{"compound": "CrLaO4F", "space_group": "C2/m, No. 12", "method": "DFT (r2SCAN)", "EFG tensor eigenvalue Vzz for La [×10²¹ V/m²]": -6.67, "La-site field-gradient asymmetry parameter": 0.48, "size of the La NMR quadrupolar coupling CQ [MHz]": 33.2, "frequency of the uppermost La NQR line [MHz]": 6.95, "EFG tensor eigenvalue Vzz for Cr [×10²¹ V/m²]": 3.15, "Cr-site field-gradient asymmetry parameter": 0.42}
{"compound": "Cu4Ge3SiO12", "space_group": "Pmm2", "method": "r²SCAN+rVV10", "heat of formation [eV per atom]": -1.57}
{"compound": "Tl2Cu3Se6O18", "space_group": "P-1, No. 2", "method": "r²SCAN+U", "absolute value of the spin moment μS at the Cu site (SOC included) [μ_B]": 0.71}
{"compound": "ordered YCuGe0.5Si0.5", "space_group": "P-6m2, No. 187", "method": "DFT (r2SCAN)", "rigidity modulus [GPa]": 61.0, "Young's modulus of elasticity [GPa]": 152, "transverse contraction ratio": 0.24, "ρ_calc [g/cc]": 5.95, "bulk modulus [GPa]": 94.8, "A^U": 0.52}
{"compound": "CuAcRbO3", "space_group": "C2/m, No. 12", "method": "DFT (r2SCAN)", "cell volume per atom [Å3/atom]": 17.2}
{"compound": "UNiCaS3", "space_group": "Cmcm, No. 63", "method": "DFT (r2SCAN)", "density of states effective mass for electrons [m0]": 7.8, "effective density of states in the conduction band at room temperature [cm^-3]": 5.4e+20, "spacing of the two lowest conduction bands in the spin channel of the CBM [eV]": 0.00, "separation between the spin-up and spin-down conduction band minima [eV]": 0.38, "valence-band hole effective mass [m0]": 2.1, "mdh* [m0]": 1.8}
{"compound": "Pu2Na3SbSe6", "space_group": "C2/m, No. 12", "method": "r²SCAN+rVV10", "cell volume per atom [Å3/atom]": 26.1}
{"compound": "C13H12O4", "space_group": "P21, No. 4", "method": "r²SCAN+rVV10", "⟨q_Bader⟩(C) [e]": 0.25, "⟨q_Bader⟩(H) [e]": 0.12, "⟨q_Bader⟩(O) [e]": -1.15}